Calculated properties

ωB97X-D3(BJ) gives gaseous Al(NEtMe)3⁻ (doublet, anion of: tris(ethylmethylamido)aluminium) (remark: the ion is at best metastable) a zero point energy (ZPE) of 8.988 eV. rev-vdW-DF2 + harmonic transition-state theory predicts that inward migration of Cl at the RuAl(100) surface with Al termination (1.4 Cl atoms/nm², from the lowest-energy site within 2.15 Å below the surface to the lowest-energy site at a depth of 2.15–4.3 Å) (remark: not checked against measurements; a host atom moved far off its site; the saddle leads to a state with a displaced host atom) has a rate constant at 200 °C expressed as log₁₀(k/s⁻¹) of -1.4, a rate constant at 300 °C expressed as log₁₀(k/s⁻¹) of 1.0 and a rate constant at 400 °C expressed as log₁₀(k/s⁻¹) of 2.7.